{"formula": "RbCuScN2", "sg": "P-4m2", "case": "+3% uniaxial strain along [100], other dimensions held", "xc": "GGA-PBEsol", "D(E) averaged from about 0.2 eV below to about 0.2 eV above EF [states/eV per atom]": 0.667, "highest spin moment of any atom [μ_B]": 0.000, "elastic strain energy [meV atom⁻¹]": 5.405, "uniaxial tensile stress (negative in compression) [GPa]": 3.248}
{"formula": "CsSb", "sg": "P63/mmc", "xc": "GGA-PBEsol", "D(E) averaged from about 0.2 eV below to about 0.2 eV above EF [states/eV per atom]": 4.089, "mean magnitude of the group velocity on the Fermi surface [10⁵ m/s]": 1.099, "energy relative to the P212121 phase [meV atom⁻¹]": 1093}
{"formula": "WRe7", "sg": "Pmmm", "xc": "PW91", "D(E) averaged from about 0.2 eV below to about 0.2 eV above EF [states/eV per atom]": 0.838}
{"formula": "TiCrN2", "sg": "R-3m", "case": "under 4.5 GPa", "xc": "GGA-PBEsol", "D(E) averaged from about 0.2 eV below to about 0.2 eV above EF [states/eV per atom]": 0.318, "mean magnitude of the group velocity on the Fermi surface [10⁵ m/s]": 4.897, "near-EF spin polarization [%]": -32.93, "highest spin moment of any atom [μ_B]": 2.151}
{"formula": "Sc3V3Bi2", "sg": "Amm2", "case": "under 2 GPa", "xc": "LAK", "remark": "doubtful", "D(E) averaged from about 0.2 eV below to about 0.2 eV above EF [states/eV per atom]": 1.017}
{"formula": "MoReS2Te2", "sg": "P3m1", "xc": "LDA", "D(E) averaged from about 0.2 eV below to about 0.2 eV above EF [states/eV per atom]": 0.432}
{"formula": "RuCo3Ge2Si2", "sg": "Cm", "case": "-3% isotropic strain within the (001) plane", "xc": "GGA-PBE", "D(E) averaged from about 0.2 eV below to about 0.2 eV above EF [states/eV per atom]": 0.602, "elastic strain energy [meV atom⁻¹]": 20.91, "average in-plane stress (σxx + σyy)/2 (tensile > 0) [GPa]": -8.270}
{"formula": "CdI2-type NiTe2", "xc": "WC", "D(E) averaged from about 0.2 eV below to about 0.2 eV above EF [states/eV per atom]": 0.540, "mean magnitude of the group velocity on the Fermi surface [10⁵ m/s]": 5.932}
{"formula": "YBaCuMnO5", "sg": "P4mm", "xc": "r²SCAN", "D(E) averaged from about 0.2 eV below to about 0.2 eV above EF [states/eV per atom]": 0.215, "near-EF spin polarization [%]": 69.76, "highest spin moment of any atom [μ_B]": 3.453}
{"formula": "Zn2Sb", "sg": "P4/nmm", "xc": "PW91", "D(E) averaged from about 0.2 eV below to about 0.2 eV above EF [states/eV per atom]": 0.443}
{"formula": "NbTe2", "case": "free-standing 2D crystal", "xc": "GGA-PBE", "D(E) averaged from about 0.2 eV below to about 0.2 eV above EF [states/eV per atom]": 1.054, "average two-dimensional elastic modulus E2D [N/m]": 53.78}
{"formula": "SnTe", "sg": "Fm-3m", "case": "at the lattice parameters of GeTe", "xc": "LDA", "remark": "doubtful", "D(E) averaged from about 0.2 eV below to about 0.2 eV above EF [states/eV per atom]": 0.119}